With LAK, we obtain for Mg6IrCu2 (space group P-3m1) a ΔEf of -0.12 eV/atom.

Calculations on TlCdRhCl6 (space group P312) with PET-MAD-S 1.6 (machine-learned potential) yield a ΔEf of -1.12 eV/atom.

With PET-OMAD-S (machine-learned potential), we obtain for LaPt2Au (space group P4/mmm) a ΔEf of -0.65 eV/atom.

Calculations on SrTa2Pt2 (space group I4/mmm) with MS1 (remark: doubtful: it includes the strain energy of another functional's geometry) yield a ΔEf of -0.36 eV/atom.

Calculations on W2Ru3Ag3 (space group Amm2) with PET-OMAD-S (machine-learned potential) yield a ΔEf of 0.41 eV/atom.

With AM05, we obtain for Ag4CuSi (space group P4/mmm) a ΔEf of 0.27 eV/atom.

With SCAN+rVV10, we obtain for ordered PbS0.5Se0.5 (space group R-3m) a ΔEf of -0.59 eV/atom.

With MACE-MPA-0 (machine-learned potential), we obtain for Pb2GeSSe2 (space group I4mm) a ΔEf of -0.42 eV/atom.

With MACE-MPA-0 (machine-learned potential), we obtain for Zr2TaSn (space group Cmcm) a ΔEf of -0.25 eV/atom.

With r2SCAN, we obtain for K3AgCl4 (space group Cmmm) a ΔEf of -1.81 eV/atom.

Calculations on Sn3Ge3Se2S2Te2 (space group Cm) with r2SCAN yield a ΔEf of -0.23 eV/atom.

With WC, we obtain for Ba2HfS2Se2 (space group I4/mmm) (remark: doubtful: it includes the strain energy of another functional's geometry) a ΔEf of -1.95 eV/atom.